Formula & Case & Functional & Remark & Distance between Rh and its nearest neighbor N in the +2 charge state [Å] & Displacement of Rh from the lattice site in charge state +2 [Å] & Distance between Rh and its nearest neighbor N in the -2 charge state [Å] & Displacement of Rh from the lattice site in charge state -2 [Å] \\
\hline
anosovite-type Ta$_{3}$N$_{5}$ & rhodium incorporated on the tantalum sublattice, on the 8f site with 6 N neighbours at a mean 2.09 Å & DFT-HSE06 & this charge state isn't settled & 1.98 & 0.20 & 2.07 & 0.11 \\